DFT results

LDA run on cubic Cs2SiH6 [Fm-3m, no. 225], under uniaxial strain of +2% in the [001] direction, other dimensions fixed finished: CBM effective mass = 0.41 m_e
r²SCAN run on triclinic Fe10MnCo [P-1, no. 2] (remark: doubtful: the run may have ended in a false, metastable or unconverged electronic or spin state) finished: electronic DOS in a window of about ±0.4 eV centered on the Fermi energy = 0.575 states/eV per atom, spin polarization near EF = -20.75 %, maximum spin magnetic moment on a single atom = 2.813 Bohr magnetons
GGA-PBEsol run on trigonal Nb2CoNi2Si4 [P3m1, no. 156] finished: electronic DOS in a window of about ±0.2 eV centered on the Fermi energy = 0.750 states/eV per atom, arithmetic mean of the Voigt and Reuss shear moduli = 56.95 GPa, polycrystalline Young's modulus (Hill) = 154.3 GPa, elastic stiffness coefficient c11 = 242.3 GPa, elastic stiffness coefficient c12 = 143.6 GPa, elastic stiffness coefficient c13 = 141.5 GPa
GGA-PBEsol run on LaAlTiO5 [C2/c], +1.5% biaxial strain in the (001) plane (remark: doubtful) finished: CBM effective mass = 3.24 m_e
GGA-PBEsol run on PbB2Te4 [I422] finished: cell volume per atom = 26 Å³ per atom
LDA run on cubic ZrPt3 [Pm-3m, no. 221], keeping the LaPt3 lattice finished: electronic DOS in a window of about ±0.2 eV centered on the Fermi energy = 0.244 states/eV per atom, average Fermi velocity = 2.929 10⁵ m/s
PBEsol+SOC run on Ge4Se3Te, atomically thin sheet (remark: doubtful: it includes the strain energy of another functional's geometry) finished: heat of formation = -0.1 eV atom⁻¹
HSE run on monoclinic SrCa2YTe4 [P2/m, no. 10] finished: elastic-constant Debye temperature TD = 241.0 K
GGA-PBEsol run on Hf3ZrP4 [P3m1] finished: calculated electronic band gap = 0.0 eV
r²SCAN run on cubic InNiF3 [Pm-3m, no. 221] finished: heat of formation = -2.0 eV atom⁻¹
r²SCAN run on tetragonal Ti4Ir2Co4NiPtAl4 [I-42m, no. 121] finished: electronic DOS in a window of about ±0.4 eV centered on the Fermi energy = 0.331 states/eV per atom, spin polarization near EF = 71.08 %, maximum spin magnetic moment on a single atom = 1.459 Bohr magnetons
GGA-PBEsol run on CoNi3Ge2 [P3m1], on the lattice of PtNi3Ge2 finished: electronic DOS in a window of about ±0.4 eV centered on the Fermi energy = 0.768 states/eV per atom, spin polarization near EF = -6.63 %, maximum spin magnetic moment on a single atom = 0.285 Bohr magnetons